DFT results

## amorphous InGaZnO<sub>4</sub> (a-InGaZnO<sub>4</sub>), Ga atom (neighbours O at 1.85, 1.87, 1.89 and 1.95 Å; nearest metal Zn at 3.12 Å; 3.78 Å from the defect) at an O vacancy (charge +2; the missing O was bonded to 3 In and 1 Ga; nearest metals In at 2.2 Å, Ga at 2.2 Å, In at 2.4 Å, In at 2.9 Å and Zn at 3.5 Å)
HSE06 on r²SCAN geometries results
remark: such values missed their lab check; a learned potential made the glass
⁷¹Ga quadrupole coupling C_Q (eQV_zz/h): 19.1 MHz
EFG asymmetry parameter η: 0.49